DFT results

When RbTlBr₃ [P4/mmm, tetragonal] is calculated with r2SCAN+rVV10, the magnetization M is 0.0 μB/atom.